1. zinc-blende BN, pair made of Be substituting for B and a N vacancy, charge +2, atom: Be with 3 N at 1.57 to 1.58 Å, part of the defect: r²SCAN ΔSCF (remark: such values missed their lab check, which had only other elements; functionals differ on Be's initial-state shifts) initial-state part of the Be 1s shift (relative to Be on B's site at charge -1) 2.82 eV, final-state (screening) part of the Be 1s shift (relative to Be on B's site at charge -1) 0.14 eV